Calculated properties

crystal, space group, functional, E_f [eV atom⁻¹]
MgAlInHfO6, R3, r²SCAN, -3.02